{"compound": "LaYAgZn(110) surface", "space_group": "F-43m", "system": "7.7 Å film", "method": "HSEsol", "work function Φ [eV]": 3.2}